Crystal & Symmetry & Case & Method & Result \\
\hline
Ac2 Cu1 Ni1 O6 & Fm-3m & - & DFT (r2SCAN) & formation energy per atom -2.4 eV atom⁻¹ \\
silver metavanadate & C2 & - & DFT-PBE & formation energy per atom -1.7 eV atom⁻¹ \\
double perovskite La$_{2}$FeCrO$_{6}$ & R-3 & - & r²SCAN+U & theoretical density 6.68 g/cm^3; energy above the convex hull of competing phases 13 meV/atom \\
As6 Fe2 Os1 & Pnnm & - & DFT (r2SCAN) & formation energy per atom -0.2 eV atom⁻¹ \\
Cr1 F4 Na1 & P2$_{1}$/c & - & r²SCAN+U & largest local moment 2.36 Bohr magnetons; magnetization 0.00 T; energy of the lowest non-ferromagnetic order relative to the ferromagnetic state -4 meV per magnetic atom \\
F3 K1 Li2 O3 W1 & P3 & - & r²SCAN+rVV10 & net magnetic moment μ 0.0 μB/atom \\
La2Ni15Rh2 & R-3m & - & DFT (r2SCAN) & cell volume per atom 13 Å3/atom \\
Al6 Pt7 Sm4 & Im-3m & - & DFT-PBE & cell volume per atom 19 Å3/atom \\
bismuth antimonide & Cmc2$_{1}$ & ISPIN = 1 & r²SCAN+D4 & cell volume per atom 34 Å3/atom \\
strontium selenite & P2$_{1}$/m & - & hybrid DFT (HSE06) & computed band gap 5.1 eV \\
Ag2 Nb1 S4 Ta1 & R3m & - & DFT (r2SCAN) & cell volume per atom 19 Å3/atom \\
Ba1 Cl4 Li2 & I-42m & compare: mixture & DFT-PBEsol & V$_{PBEsol}$ 24.19 Å3/atom; E$_{f}$ (PBEsol) -2.068 eV atom⁻¹ \\
As1 Fe1 Tl1 & P-1 & - & DFT (r2SCAN) & cell volume per atom 23 Å3/atom \\
Ga2 H4 Na1 Rb1 & P2$_{1}$/m & - & an optimally tuned hybrid with spin-orbit coupling & computed band gap 2.4 eV \\
Ba2 O3 Pt1 & Immm & - & hybrid DFT (HSE06) & computed smallest direct band-gap energy E$_{g}$,dir 1.87 eV; theoretical density 8.19 g/cm^3; energy above the convex hull of competing phases -42 meV/atom \\
K1 Mn3 O6 & Cmcm & - & DFT-PBE & formation energy per atom -1.7 eV atom⁻¹ \\